At the PBEsol level, Pt substituting for Pd in SrPdAuGa2 (Cmme) (1 in 6) shows a lattice constant a of 6.160 Å, a lattice constant b of 6.187 Å, a lattice constant c of 10.59 Å, a mean distance from the doped site to its 4 nearest neighbours of 2.507 Å and a change in volume per atom of -0.073 %.
At the PBEsol level, CoCaO (#131) shows a lattice constant a of 3.558 Å, a lattice constant c of 6.647 Å, a density of 4.540 g/cm³, a mean distance to the nearest neighbour of 1.997 Å and a mean distance from Co to its 2 nearest neighbours of 1.779 Å.
According to r²SCAN, tin on the gallium site (5-fold site) in Ga3K (#22) (1 out of 18) has a lattice constant a of 8.775 Å, a lattice constant b of 8.961 Å, a lattice constant c of 14.86 Å, a mean distance from the doped site to its 5 nearest neighbours of 2.773 Å and a change in volume per atom of 2.119 %.
At the PBEsol level, WFe5Si4 (#123) shows a lattice constant a of 2.717 Å, a lattice constant c of 14.46 Å, a density of 8.952 g/cm³, a mean distance to the nearest neighbour of 2.362 Å and a shortest distance between two atoms of 2.316 Å.